First-principles data

Within r2SCAN with spin–orbit coupling, electrons in Hf$_2$N$_2$Se (P6$_3$/mmc) (remark: The undoped crystal's own electrons and holes change the coefficient by 10 μV/K or more up to 10¹⁸ per cm³ at 900 K, and the second set's often at heavier doping and lower temperature too. Those values hang on the gap, and on giving electrons and holes the same relaxation time. r2SCAN usually makes a gap too narrow. HSE06 gives these bands a gap of 1.42 eV) is found to have a maximum power factor divided by relaxation time at 300 K of 6.0 ×10¹⁰ W/(m K² s), a maximum power factor divided by relaxation time at 600 K of 15 ×10¹⁰ W/(m K² s) and a maximum power factor divided by relaxation time at 900 K of 25 ×10¹⁰ W/(m K² s). Electrons in ZnIn$_2$Te$_2$S$_2$ (P1) was studied in r2SCAN with spin–orbit coupling, where its maximum power factor divided by relaxation time at 300 K equals 4.0 ×10¹⁰ W/(m K² s), its maximum power factor divided by relaxation time at 600 K equals 15 ×10¹⁰ W/(m K² s) and its maximum power factor divided by relaxation time at 900 K equals 30 ×10¹⁰ W/(m K² s). Electrons in orthorhombic CDA was studied in r2SCAN with spin–orbit coupling, where its maximum power factor divided by relaxation time at 300 K equals 3.0 ×10¹⁰ W/(m K² s), its maximum power factor divided by relaxation time at 600 K equals 8.2 ×10¹⁰ W/(m K² s) and its maximum power factor divided by relaxation time at 900 K equals 15 ×10¹⁰ W/(m K² s). Electrons in MgCdZn2Te4 (I-42m) was studied in r2SCAN with spin–orbit coupling, where its peak relaxation-time-normalized power factor at 300 K with S at least 100 μV K⁻¹ in absolute value equals 1.5 ×10¹⁰ W/(m K² s) and its peak relaxation-time-normalized power factor at 600 K with S at least 100 μV K⁻¹ in absolute value equals 5.4 ×10¹⁰ W/(m K² s). Within HSE06 with spin–orbit coupling, holes in RbBa4Sb3O (I4/mcm) is found to have a maximum power factor divided by relaxation time at 300 K of 9.2 ×10¹⁰ W/(m K² s), a maximum power factor divided by relaxation time at 600 K of 16 ×10¹⁰ W/(m K² s) and a maximum power factor divided by relaxation time at 900 K of 17 ×10¹⁰ W/(m K² s). Within r2SCAN with spin–orbit coupling, holes in copper gold sulfide (Cu$_3$AuS$_2$) (P1) (remark: The undoped crystal's own electrons and holes change the coefficient by 10 μV/K or more up to 10¹⁸ per cm³ at 600 K and up to 10¹⁹ at 900 K, and the second set's often at heavier doping and lower temperature too. Those values, of which some even have their sign reversed, hang on the gap, and on giving electrons and holes the same relaxation time. r2SCAN usually makes a gap too narrow. HSE06 gives these bands a gap of 1.12 eV) is found to have a peak relaxation-time-normalized power factor at 300 K with S at least 100 μV K⁻¹ in absolute value of 4.0 ×10¹⁰ W/(m K² s) and a peak relaxation-time-normalized power factor at 600 K with S at least 100 μV K⁻¹ in absolute value of 12 ×10¹⁰ W/(m K² s). Holes in barium scandium oxide (Ba$_3$Sc$_4$O$_9$) (R$\bar{3}$m) was studied in r2SCAN with spin–orbit coupling, where its maximum power factor divided by relaxation time at 300 K equals 6.9 ×10¹⁰ W/(m K² s), its maximum power factor divided by relaxation time at 600 K equals 20 ×10¹⁰ W/(m K² s) and its maximum power factor divided by relaxation time at 900 K equals 30 ×10¹⁰ W/(m K² s). Holes in SC16 GaAs (Pa-3) was studied in r2SCAN with spin–orbit coupling (remark: The undoped crystal's own electrons and holes change the coefficient by 10 μV/K or more up to 10¹⁹ per cm³ at 300 K, up to 10¹⁹ at 600 K and up to 10²⁰ at 900 K, and the second set's often at heavier doping and lower temperature too. Those values, of which some even have their sign reversed, hang on the gap, and on giving electrons and holes the same relaxation time. r2SCAN can close a real gap), where its maximum power factor divided by relaxation time at 300 K equals 4.6 ×10¹⁰ W/(m K² s), its maximum power factor divided by relaxation time at 600 K equals 16 ×10¹⁰ W/(m K² s) and its maximum power factor divided by relaxation time at 900 K equals 31 ×10¹⁰ W/(m K² s). Within HSE06 with spin–orbit coupling, holes in Al$_2$SnO(BO$_3$)$_2$ (R32) (remark: The holes are so heavy that they may hop rather than move in bands, which the calculation assumes) is found to have a maximum power factor divided by relaxation time at 300 K of 13 ×10¹⁰ W/(m K² s), a maximum power factor divided by relaxation time at 600 K of 12 ×10¹⁰ W/(m K² s) and a maximum power factor divided by relaxation time at 900 K of 11 ×10¹⁰ W/(m K² s). Holes in Ca5Ta4O15 (P-3m1) was studied in r2SCAN with spin–orbit coupling, where its maximum power factor divided by relaxation time at 300 K equals 4.9 ×10¹⁰ W/(m K² s), its maximum power factor divided by relaxation time at 600 K equals 18 ×10¹⁰ W/(m K² s) and its maximum power factor divided by relaxation time at 900 K equals 27 ×10¹⁰ W/(m K² s). Within r2SCAN with spin–orbit coupling, conduction-band electrons in CsZn2(BO3)Cl2 (R32) is found to have a maximum power factor divided by relaxation time at 300 K of 2.9 ×10¹⁰ W/(m K² s), a maximum power factor divided by relaxation time at 600 K of 7.8 ×10¹⁰ W/(m K² s) and a maximum power factor divided by relaxation time at 900 K of 13 ×10¹⁰ W/(m K² s). Within HSE06 with spin–orbit coupling, holes in RuAsP (Pmn2$_1$) is found to have a maximum power factor divided by relaxation time at 300 K of 21 ×10¹⁰ W/(m K² s), a maximum power factor divided by relaxation time at 600 K of 70 ×10¹⁰ W/(m K² s) and a maximum power factor divided by relaxation time at 900 K of 120 ×10¹⁰ W/(m K² s).